{"formula": "trigonal zirconium diselenide", "sg": "P-3m1", "case": "Fe_i", "xc": "r²SCAN+rVV10, against HSE06's band edges", "distance of the deepest charge transition level from the closer band edge [eV]": 0.22}
{"formula": "orthorhombic calcium zirconate", "case": "Be_i", "xc": "r²SCAN, against HSE06's band edges", "distance of the deepest charge transition level from the closer band edge [eV]": 0.35}